Simulation summary

- Ti12Al6C5N (space group P-31m): r²SCAN+rVV10 (remark: doubtful: it includes the strain energy of another functional's geometry) formation energy referenced to the P63/mmc phases of Ti₂AlN and Ti₂AlC -5.730 meV/atom